Calculated properties

| Compound | Symmetry | Functional | Remark | Average volume per atom [Å^3/atom] |
|---|---|---|---|---|
| IrPtNi6Si8 | Pm | GFN1-xTB (tight binding) | doubtful: it relaxed to a cell whose proportions differ from the given one's by over 8% | 14.4 |
| MgHg4SSe4 | Imm2, orthorhombic | PBE+D3(BJ) | doubtful: the cell isn't fully relaxed | 28.3 |